Calculations on ZrIrCoAl (space group F-43m) with r²SCAN yield a frequency of the lowest Γ-point optical mode (negative values denote imaginary frequencies) of 167.5 cm^-1.
Calculations on Be2CuGaTe4 (space group No. 121) with PET-OMat-S (machine-learned potential) yield a cell volume per atom of 25.3 Å³/atom.